DFT results

Mg2ScCu3 (P4/mmm), on the lattice of Mg2ScPd3 | DFT (LDA) | computed band gap E_g: 0.00 eV
Li2AgPSeS3 (Cm, monoclinic) | DFT-r2SCAN | computed band gap E_g: 2.24 eV
YCo2SiP (I4mm, tetragonal) | HISS | computed band gap E_g: 0.00 eV
Nb2Ni (I4/mcm, tetragonal), (100) biaxial strain, ε = +2.4% | LAK | computed band gap E_g: 0.00 eV
Sn2Cd3Se2Te3 (R3m, rhombohedral), constrained to the Sn2Ge3Se2Te3 lattice | AM05 | computed band gap E_g: 0.00 eV
Ti3TaC (Pm-3m, cubic) | HISS | computed band gap E_g: 0.00 eV
AgLiCdO2 (C2/m, monoclinic) | HISS | computed band gap E_g: 1.83 eV
CaY4Se7 (Cm, monoclinic) | PBEsol+U | computed band gap E_g: 0.64 eV